First-principles data

Sn3NbSe8 (P3m1) by r2SCAN+rVV10 => calculated energy gap 0.0 eV
Ca2I3Br (P-3m1) by PBEsol => softest optical mode frequency at q = 0 (negative if unstable) 10.55 1/cm
SiTe2 (Pa-3), -1.6% uniaxial strain along [111] by PET-OMAD-S (machine-learned potential) => strain energy Es 0.548 meV/atom, uniaxial stress (+ tensile, − compressive) -0.405 GPa
Ga2NiCo (P4mm) by PBEsol => compression modulus 188 GPa
Co8Ta (I4/mmm) by PBEsol => volume 11 A^3/atom
AlBN2 (Pmm2), pressurized to 2 GPa by rev-vdW-DF2 => volume 10 A^3/atom
Ni4Ru2NbTa (Pmm2) by PBEsol => E_form -0.3 eV per atom
TaSrNO2 (Pmc2_1), under uniaxial strain of +2% in the [010] direction by PBEsol => effective mass of electrons 0.55 mₑ
Ag2HgSiS2Te2 (C2) by PBEsol => E_form -0.2 eV per atom
Ni3Pt2Fe3Mn2 (P4/mmm) by AM05 (remark: doubtful) => average DOS within approximately ±0.2 eV of the Fermi level 0.858 states/eV per atom, spin polarisation of the electronic states near the Fermi level -5.30 %, highest spin moment of any atom 3.250 μB
Pb4RhIr (P4/mmm) by PET-OMat-S (machine-learned potential) => compression modulus 83 GPa
Pt4Mg2SrSi4 (I-42m), pressurized to 5 GPa by LDA => calculated energy gap 0.0 eV